Computed values

At the r2SCAN level, Zr13Co2 in P-1, #2 shows an average volume per atom of 21.7 Å3/atom. At the r2SCAN level, SrY2Ru in P4/mmm, #123 shows an average volume per atom of 30.2 Å3/atom. At the r2SCAN level, CaGa7 in C2/m, #12 shows an average volume per atom of 19.9 Å3/atom. At the r2SCAN level, HfIrPt in Cmcm, #63 shows an average volume per atom of 16.8 Å3/atom. According to r2SCAN+rVV10, NiPtTe2 in R3m has an average volume per atom of 21.4 Å3/atom. At the r2SCAN+rVV10 level, CsUTe6 in Pnma, #62 shows an average volume per atom of 36.9 Å3/atom. At the r2SCAN+rVV10 level, Cs2RbPuCl6 in P21/c, #14 shows an average volume per atom of 36.3 Å3/atom. At the r2SCAN+rVV10 level, La4SiSI2 in P2/m, #10 shows an average volume per atom of 31.3 Å3/atom. At the r2SCAN+U level, LaUO4 in R-3m, #166 shows an average volume per atom of 14.0 Å3/atom. According to r2SCAN, Ca2Zn3Ga5 in Ibam, #72 has an average volume per atom of 18.9 Å3/atom. At the r2SCAN level, Ru5Al6 in Immm, #71 shows an average volume per atom of 14.2 Å3/atom. At the r2SCAN+rVV10 level, RbKPuCl6 in P-31c, #163 shows an average volume per atom of 34.5 Å3/atom.